Calculated properties

r2SCAN+rVV10 gives Sn2Nb2O5 (P21/c) a volume of 16 Å³ per atom. r2SCAN meta-GGA gives K3RhO2 (Pnma) a largest atomic moment of 1.05 μB, a magnetisation of 0.00 T and a lead of parallel spins over the best other order of -3 meV per magnetic atom. DFT (PBEsol) gives Ti3V2N5 (P63/mmc) a bulk modulus of 318 GPa. r2SCAN meta-GGA predicts that B20 nickel monosilicide (P213) (spin-restricted) has a density of 6.48 g/cm³, a cohesive energy of 5.03 eV/atom and a states at Fermi level of 0.305 per eV per atom. In the lab, NiSi (Pnma) shows a density of 5.93 g/cm³.